Within rev-vdW-DF2, a bilayer of ZrSSe (S-Zr-Se from the bottom) on GaSe midway between AbbA BcA and AbbA CaB stacking (stacking notation starts at the bottom, capitals mark anions, common in-plane lattice imposed on the layers) (remark: not checked against measurements; sensitive to the choice of valence shells) is found to have an energy relative to AbbA BcA stacking of 20.06 meV per unit cell and an interlayer spacing between the facing atomic planes of 3.203 Å.